DFT results

When a neutral Al-on-Ru antisite (site 2 of 2) in Ru3CoNi2Al6 (I4/mmm) (24-atom cell) is calculated with DFT (LDA), the mean density of states in a window of roughly ±0.4 eV centred on E$_F$ is 0.373 states/eV per atom.